Compound, Symmetry, Case, Method, Remark, Result
intermetallic Nd2Zn5Sn, Cmcm, "(010) surface, Sn termination above 2 Nd and, on the other side, Zn termination above 2 Zn", r2SCAN, -, surface energy averaged over both terminations 1.06 J/m2; tensile surface stress averaged over both faces and all in-plane directions 0.7 N/m
BaTiO3, Amm2, "Cl on O's site, site 4e at 0.5 0.24 0.27", r2SCAN with HSE06 band edges, "further charges may be stable; By its imaginary polar vibration the perfect crystal would distort at 0 K, and these numbers are for the undistorted form", number of singly occupied orbitals in the +1 charge state 0.00; number of singly occupied orbitals in the 0 charge state 1
magnesium telluromolybdate (MgMoTeO6), P2_12_12, vacant Mo site, r2SCAN+rVV10 with HSE06 band edges, -, number of singly occupied orbitals in the +2 charge state 2; number of singly occupied orbitals in the +1 charge state 1; number of singly occupied orbitals in the 0 charge state 0.00; number of singly occupied orbitals in the -2 charge state 2; number of singly occupied orbitals in the -6 charge state 0.00
calcium fluoride (CaF2), Fm-3m, vacant F site adjacent to a vacant Ca site, r2SCAN, -, "energy of the lowest-lying structure found with net charge -1 and pair distance 4.51 Å, referenced to the closest pair 0.32 eV"
CuMg5O6 (copper magnesium oxide), C2/m, "(021) surface, a half-occupied layer of O termination above a half-occupied layer of Cu, a half-occupied layer of O and Mg", r2SCAN, -, tensile surface stress τ averaged over in-plane directions 1.1 N/m
Zn3In2Se6, R3, "Sn on In's site, site 3a at 0 0 0.5", DD-RSH-CAM, further charges may be stable, (+1/0) level relative to the valence band maximum 1.99 eV; (+1/0) level's depth below the conduction band minimum 0.32 eV; (0/-1) level relative to the valence band maximum 2.13 eV; (0/-1) level's depth below the conduction band minimum 0.17 eV
intermetallic Ba2SrPt, Pnna, "(010) surface, Ba termination above Pt", r2SCAN, -, work function φ 2.27 eV
CdCl2-type NiI2, R-3m, "(10-110) surface, ending in I over Ni, from the bulk band edges", r2SCAN+U+rVV10, -, E_vac − E_VBM 6.03 eV
Ti2NiIr, Fm-3m, "(100) surface, ending in NiIr over 2 Ti and, on the other side, ending in 2 Ti over NiIr", r2SCAN, -, surface energy averaged over both terminations 2.54 J/m2; tensile surface stress averaged over both faces and all in-plane directions 2.0 N/m
LiGaSi2O6 clinopyroxene, C2/c, "O-site F, site 8f at 0.13 0.26 0.67, in the growth that favours it most", r2SCAN with HSE06 band edges, "The perfect crystal gains by a distortion that a defect or a carrier set off in another calculation, so it is probably unstable at 0 K, and these numbers are for the undistorted form", formation energy with the Fermi level at midgap 0.32 eV
SrAl2Sb2O7, R32, "Al on the Sb site, in the growth that favours it most", r2SCAN with HSE06 band edges, further charges may be stable, formation energy at the VBM for charge state 0 1.55 eV
CaPt4Au, F-43m, "(111) surface, ending in 3 Pt over Au and, on the other side, ending in Ca over Pt", r2SCAN, -, surface energy averaged over both terminations 1.17 J/m2; tensile surface stress averaged over both faces and all in-plane directions 1.1 N/m